Computed values

pseudomorphic Ag/Pd(100); PBEsol (remark: the same calculation in r2SCAN+rVV10 missed its lab check on wetting); per-atom energy of deposited monolayer 1 relative to the unstrained bulk metal (negative if the film wets the substrate) -0.42 eV; ΔE per atom for adding monolayer 2 from unstrained bulk metal 0.01 eV; ΔE per atom for adding monolayer 3 from unstrained bulk metal 0.02 eV; Δγ for the first monolayer, bulk-metal reference -0.91 J m⁻²; adsorption energy per atom of the first monolayer, free-atom reference (positive = exothermic) 3.51 eV; energy per film atom to move the first monolayer from on top of the substrate to just below its top layer 0.36 eV
bare W(110) slab, tetrakis(dimethylamido)hafnium adsorbed on a full inhibitor layer of butanoic acid (bound by nPrCOOH → C4H7O* + O* + ½ H2; 4.0 per nm²), in-plane cell area 1.48 nm²; r2SCAN+rVV10; shortest distance from the molecule's Hf to an inhibitor's H 3.35 Å; height of the precursor's Hf relative to the undisturbed layer's topmost non-H atom 1.4 Å; q_Bader of the adsorbed molecule 0.03 e
α-cristobalite SiO2(101) with 4.9 single silanols per nm², etch step (*O)3Si(SH) + HF(g) → (*O)2SiF(SH) + *OH (HF breaking the Si-O back bond), 1.63 nm² cell; r2SCAN+rVV10 (remark: not checked against measurements); adsorption energy of the pre-reaction complex (negative if exothermic) -0.59 eV; product energy relative to the separated reactants 0.49 eV; reaction energy ΔE at the best site identified (product minus isolated reactants) -0.44 eV
gaseous Te(SiMe3)Cl, name: chloro(trimethylsilyl)tellurium; ωB97M-V without VV10//ωB97X-D3(BJ) (remark: not checked against measurements); mean static electronic polarisability 17.8 Å^3
polar orthorhombic (space group No. 29) ZrO₂ co-substituted with Y (6.25% of cation sites) and Si (3.12% of cation sites) plus compensating O-site vacancies (1.56% of O sites), zero stress, single Zr₂₉Y₂SiO₆₃ SQS, lowest-energy unconstrained switching path found, 32 f.u. reversed; HSE06 on r2SCAN+rVV10 geometries; computed energy gap (at the transition state) 5.09 eV
Si, Nb_Si, net charge: -1, unpaired electrons: 2, free-carrier scattering omitted; HSE06 (partly with r2SCAN force constants) + T-matrix and Boltzmann transport (remark: the same calculation in r2SCAN missed its lab check on dopants that give free carriers; leaves out scattering by the defect's spin or reorientation; from a small supercell, whose images affect the defect strongly); phononic thermal conductivity at room temperature with 1 × 10¹⁷ defects per cubic centimeter 173 W/(m·K); κph (T = 300 K, n_def = 1 × 10¹⁸ cm⁻³) 165 W/(m·K); κL at room temperature with 1 × 10¹⁹ defects/cm³ 134 W/(m·K); kph (300 K, defect conc. 1e20 cm⁻³) 70.7 W/(m·K)
La₃Pt₄ in R3̄, #148, cell and coordinates from the r²SCAN meta-GGA; r2SCAN; ρλ along the a axis at constant λ 37.7 ×10⁻¹⁶ Ω m²; (ρ₀λ)_c, constant mean free path 20.9 ×10⁻¹⁶ Ω m²; resistivity × mean free path (constant MFP, based on direction-averaged conductivity) 29.7 ×10⁻¹⁶ Ω m²
gaseous IrCp2, name: bis(cyclopentadienyl)iridium; ωB97M-V without VV10//ωB97X-D3(BJ); dipole moment μ 0.01 D
N on O's site in amorphous InGaZnO4 of low density (5.24 g/cm³), mean over 6 sites with 2 Ga + 1 Zn around the replaced O; HSE06 (remark: a learned potential made the glass; not checked against measurements, and a related check on crystals missed); (+/-) thermodynamic transition level above the valence band edge 1.53 eV
the gas-phase reaction CF2CCHCCF → CFCCHCCF + F; a collision-limit estimate on r2SCAN-D4//PBE0-D3(BJ) with Lindemann falloff (remark: not checked against measurements); log10(k_max / s⁻¹) at 300 °C in 100 Pa N₂, with k_max an upper bound on the rate constant -23.2
CH₂CHCH₂* + O* -> CH₂CHCH* + OH* on Mo (110); harmonic transition-state theory on RPBE//rev-vdW-DF2; base-10 logarithm of the per-site forward rate constant in s⁻¹ at 200 °C and unit coverages -0.9; base-10 logarithm of the per-site forward rate constant in s⁻¹ at 300 °C and unit coverages 1.6; base-10 logarithm of the per-site forward rate constant in s⁻¹ at 400 °C and unit coverages 3.3; 300 °C reverse rate constant per site at unit coverages, log10(k/s⁻¹) 8.2
a free-standing (11-20) film of 10 cation layers cut from wurtzite (P63mc) GaN, with 3 HF taken up on each face per 29 Å² cell; r2SCAN+rVV10 (remark: not checked against measurements; some molecules are loosely bound and turn easily; sensitive to the arrangement of H; the k-mesh can miss a band edge); IP (surface with the higher vacuum level) 7.85 eV; surface ionization potential on the side where the vacuum level lies lower 6.59 eV; electron affinity (E_vac − EC), higher-E_vac face 5.18 eV; EEA on the low-vacuum-level side of the slab 3.92 eV; computed energy gap (counting any surface states) 2.67 eV